Computed values

With TASK on r2SCAN geometries, we obtain for 4H-SiC (P63mc) with Al on 2.08% of the Si sites (1.0×10²¹ cm⁻³) (periodic array of neutral dopants, site beside 4 C (hexagonal), at the undoped r2SCAN lattice, site symmetry 3m, no spin-orbit coupling) (remark: the same calculation in HSE06 missed its lab check; another form is close in energy, and other methods may prefer it) a theoretical change in Eg with doping (host-like valence edge to host-like conduction edge) of -0.004 eV.
Calculations on a surface W atom (bonded to H and 10 W, and to C and Pt of the adsorbate; 0.1 Å above the adsorbate-free surface's top heavy atom) beside reacted Pt(MeCp)Me3 (split into C8H13Pt (on W) and CH3 (on W)) on clean W(110) (adsorbed at a surface density of 0.88 × 10¹⁴ per cm²) with r2SCAN+rVV10 (remark: other products may be lower) yield a bonded W–H distance of 2.03 angstrom, a shortest W–W bond length of 2.69 angstrom, a largest bonded W–W distance of 3.35 angstrom, a length of the W-C bond to the adsorbed species of 2.51 angstrom and a length of the W-Pt bond to the adsorbed species of 2.66 angstrom.
Calculations on an In atom (neighbours O at 2.06, 2.09, 2.29 and 2.30 Å; H at 1.79 Å; nearest metal Zn at 3.14 Å; 1.79 Å from the defect) at an O vacancy holding one H (charge 0; as H on metal; the missing O was bonded to 4 In; nearest metals In at 2.1 Å, In at 2.1 Å, In at 2.6 Å, In at 2.6 Å and In at 2.9 Å) in amorphous In-Ga-Zn oxide (In:Ga:Zn = 3:1:1) with HSE06 on r2SCAN geometries (remark: not checked against measurements; a learned potential made the glass; it may ionize in a larger cell; this method's Ga and In couplings were 30 to 70% too small in two measured radicals; the isotropic part lacks core polarization; this form is never the stable one in HSE06) yield a ¹¹⁵In Fermi contact hyperfine coupling of 533 MHz, a principal hyperfine parameter Aii of ¹¹⁵In (smallest in magnitude) of 515 MHz, a ¹¹⁵In hyperfine coupling tensor principal component (intermediate in magnitude) of 516 MHz and a ¹¹⁵In hyperfine coupling tensor principal component (largest in magnitude) of 566 MHz.
Calculations on Al(acac)Cl adsorbed on Al/Ir-terminated IrAl(110) (acac: acetylacetonate) with optB88-vdW//rev-vdW-DF2 (remark: the same calculation in rev-vdW-DF2 missed its lab check) yield a formation energy E_f with respect to solid aluminum and gaseous CH4, H2O, HCl and H2 of -0.28 eV.
Calculations on TiO2:La (rutile, 2 La_Ti + 1 V_O in 8 f.u.) ((110) epilayer, 0% biaxial strain, most stable atomic arrangement identified, sp. gr. P1) with DD-PBE0 on r2SCAN+rVV10 geometries (remark: not checked against measurements; the rutile cell is partly reconstructed; for one orientation of the dopants) yield a theoretical energy gap of 4.54 eV.
With HSE06 on r2SCAN+rVV10 geometries, we obtain for layered-hexagonal Al0.75Sc0.25N (constrained flat) with O at a 12.5% anion-site fraction and cation vacancies at a 4.17% cation-site fraction for charge balance (zero pressure, one Al34Sc12N42O6 SQS) (remark: not checked against measurements) a total energy relative to the wurtzite structure of 114.3 meV per formula unit.
With vdW-DF2, we obtain for MeSH adsorbed on bare RuO2(110) (coverage 0.85 per nm², reacted: split into CH3S (on Ru) and H (on O), 1 S-H bond opened) (remark: the same calculation in r2SCAN+rVV10 missed its lab check; other products may be lower) a reaction energy for chemisorption from the gas, with reaction at the surface (negative = exothermic) of -1.89 eV.
Calculations on an O atom (bonded to 1 Ga and 3 Zn; 3.18 Å from the defect) at an O vacancy (charge 0; the missing O was bonded to 1 In and 3 Zn; nearest metals Zn at 1.5 Å, Zn at 1.7 Å, Zn at 1.8 Å, In at 2.3 Å and Zn at 3.3 Å) in amorphous InGaZnO_x (In/Ga/Zn molar ratio 1/1/4) with DFT (r2SCAN) (remark: such values missed their lab check; a learned potential made the glass) yield a nuclear quadrupole coupling constant C_Q of ¹⁷O of 2.53 MHz and an EFG asymmetry parameter η of 0.72.
With r2SCAN on r2SCAN+rVV10 geometries, we obtain for a surface O atom (bonded to H and Si, and to Al of the adsorbate; level with the adsorbate-free surface's top heavy atom) beside the adsorbed product of the step O-AlCl2* + H2O → O-AlCl(OH)* + HCl (earlier: AlCl3 monomer binds at O-H and loses Cl as HCl) on α-cristobalite SiO2(101) with 4.9 single silanols per nm² (coverage 0.61 per nm²) (remark: the product may have lower forms) an O Bader charge (ground state) of -1.53 e and an atoms-in-molecules (AIM) charge on O with the core vacancy present and its charge counted of -1.06 e.
Calculations on an O_{i} center in α-aluminum oxide (charge +1, spin 1/2, about C1 symmetry, nucleus: O with 1 O at 1.33 Å and 3 Al at 1.90 to 2.08 Å, 1.33 Å from the atom with the most spin) with hybrid DFT (HSE06) yield a ¹⁷O HFC principal value Aii (lowest in magnitude) of 16.4 MHz, an oxygen-17 hyperfine interaction tensor eigenvalue with the middle absolute value of 20.6 MHz, a largest-magnitude principal value of the ¹⁷O hyperfine tensor of -90.9 MHz and a core contribution to the ¹⁷O Fermi contact term of 27.1 MHz.
With RPBE//rev-vdW-DF2, we obtain for CH3C(CH2)(CH3)N adsorbed on Mo(111) (remark: the same calculation in rev-vdW-DF2 missed its lab check) a formation energy taking CH4(g), NH3(g) and H2(g) as reference states of 3.91 eV.
With DFT (r2SCAN), we obtain for an In atom (neighbours O at 2.09, 2.11, 2.15, 2.17 and 2.18 Å; nearest metal Zn at 2.99 Å) in amorphous InGaZnO_x (In/Ga/Zn molar ratio 2/1/2) (pristine structure from quench run 3) (remark: not checked against measurements; a learned potential made the glass) an In 1s XPS binding energy shift (initial-state approximation) referenced to the mean of all In sites in the defect-free film of 0.07 eV.